Simulation summary

r2SCAN gives C2STe3Y6 (C2/m, no. 12) an elastic stiffness constant C46 of 14.1 GPa. r2SCAN+U gives Li2Cu2O(SO4)2 (P42/m) a mean Bader atomic volume of lithium of 3.1 Å³, a mean Bader atomic volume of copper of 10.9 Å³, a mean Bader atomic volume of sulfur of 3.4 Å³ and a mean Bader atomic volume of oxygen of 15.5 Å³.